[DFT (PBEsol)] CoNiCu5 [C2/c]: E_form = 0.1 eV per atom
[DFT (PBEsol)] tetragonal Ta₄Zn₃CaN₄O₈ [P4̄2m, no. 111]: E_form = -1.7 eV per atom
[DFT (PBEsol)] K2SBr5Cl [I4mm]: E_form = -1.0 eV per atom
[r²SCAN+D3(BJ)] Hf3TaS2Se6 [P2/m]: E_form = -1.5 eV per atom
[r2SCAN meta-GGA] Zr2IrPtSi2 [Pmn21]: E_form = -1.2 eV per atom
[r2SCAN meta-GGA] tetragonal CdPbSn₂S₄ [P4/mmm, no. 123]: E_form = -0.5 eV per atom
[r2SCAN meta-GGA] orthorhombic iron dinitride [Pnnm, no. 58] (remark: doubtful: it relaxed to a cell whose proportions differ from the given one's by over 8%): E_form = 0.2 eV per atom
[PET-OMat-S (machine-learned potential)] orthorhombic Al₂GaAs₂Sb [Imm2, no. 44]: E_form = -0.3 eV per atom
[BEEF-vdW] monoclinic SnCu₄GeTe₆ [Cm, no. 8]: E_form = -0.1 eV per atom
[SevenNet-l3i5 (machine-learned potential)] MgSn4Se5 [C2/m]: E_form = -0.6 eV per atom
[PET-OMAD-S (machine-learned potential)] tetragonal Cu₃Ag₂ [P4/mmm, no. 123]: E_form = 0.1 eV per atom
[rVV10] NaLiReI6 [P312] (remark: not the ground state): E_form = -0.8 eV per atom